First-principles data

We ran optB88-vdW//rev-vdW-DF2 on acac(ads) + CH3CH2OH(ads) → Hacac(ads) + CH3CH2O(ads) on Rh(111) (Hacac: acetylacetone (enol), acac: acetylacetonate) (remark: the same calculation in rev-vdW-DF2 missed its lab check; a lower minimum lies just before the saddle) and found that its ΔE‡ from the separately adsorbed reactants is 0.13 eV.
We ran r2SCAN+rVV10//rev-vdW-DF2 on acac(ads) + CH3OH(ads) → Hacac(ads) + CH3O(ads) on Mo(111) (Hacac: acetylacetone (enol), acac: acetylacetonate) (remark: the same calculation in rev-vdW-DF2 missed its lab check; the saddle has no imaginary mode on a rigid slab) and found that its ΔE‡ from the separately adsorbed reactants is 0.13 eV.
We ran optB88-vdW//rev-vdW-DF2 on the reaction Ru(PhEt)(chd)* + O* → Ru(cyclo[CH2CHCHCHCHCH])(PhEt)* + OH* on Ru(0001) (PhEt: ethylbenzene, chd: 1,3-cyclohexadiene) (remark: the same calculation in rev-vdW-DF2 missed its lab check) and found that its ΔE‡ from the separately adsorbed reactants is 1.97 eV.
We ran RPBE//rev-vdW-DF2 on cyclo[CH(O)CHCHCHCHCH]* + O* → cyclo[CCHCH(O)CHCHCH]* + OH* on Ir(111) and found that its ΔE‡ from the separately adsorbed reactants is 1.79 eV.
We ran optB88-vdW//rev-vdW-DF2 on *Al(CH3)3 + *RhCl3 → *Al(CH3)3Cl + *RhCl2 on the mixed Al/Rh-terminated RhAl(110) surface (remark: the same calculation in rev-vdW-DF2 missed its lab check; close to its periodic image, so may depend on the cell's size; further bonds break past the saddle) and found that its ΔE‡ from the separately adsorbed reactants is 0.26 eV.
When the reaction CoCl2* + H* → CoCl* + HCl* on Co/Si-terminated CoSi(100) is calculated with optB88-vdW//rev-vdW-DF2 (remark: the same calculation in rev-vdW-DF2 missed its lab check), the ΔE‡ from the separately adsorbed reactants is 1.62 eV.
When HfI2* + H* → HfI* + HI* on the Si-terminated HfSi(210) surface (b < c < a) is calculated with r2SCAN+rVV10//rev-vdW-DF2 (remark: the same calculation in rev-vdW-DF2 missed its lab check; the saddle is only one stage's, and another may be higher; DFT didn't follow the whole path), the ΔE‡ from the separately adsorbed reactants is 2.97 eV.
We ran RPBE//rev-vdW-DF2 on the reaction MoI* + H* → Mo* + HI* on Si-terminated hexagonal MoSi2(10-11) and found that its ΔE‡ from the separately adsorbed reactants is 2.35 eV.
When the *Ta(NH)Br2 + *H → *Ta(NH)Br + *HBr step over N-terminated ε-phase TaN(10-11) is calculated with RPBE//rev-vdW-DF2 (remark: a much lower path may exist; only an estimate, as no saddle converged), the ΔE‡ from the separately adsorbed reactants is 3.49 eV.
When the reaction Al(CH3CH(CH2)CH3)2* + Ti(N(CH3)2)2Cl2* → Al(CH3CH(CH2)CH3)2Cl* + Ti(N(CH3)2)2Cl* on Al-terminated γ-TiAl(110) is calculated with rev-vdW-DF2 (remark: this method missed its lab check), the ΔE‡ from the separately adsorbed reactants is 0.56 eV.
We ran optB88-vdW//rev-vdW-DF2 on *Al(C2H5)3F + *IrF5 → *Al(C2H5)2F + *Ir(C2H5)F5 on the mixed Al/Ir-terminated IrAl(110) surface (remark: the same calculation in rev-vdW-DF2 missed its lab check; a bond is so stretched that an adsorbate may be little more than its pieces; a lower path, on which other bonds change too, may exist; a lower minimum lies just before the saddle; only an estimate, as no saddle converged; further bonds break past the saddle) and found that its ΔE‡ from the separately adsorbed reactants is 2.19 eV.
When the reaction NH2* + O* → NH* + OH* on Si-terminated C49-TiSi2(021) (axes a < c < b) is calculated with rev-vdW-DF2 (remark: this method missed its lab check), the ΔE‡ from the separately adsorbed reactants is 0.82 eV.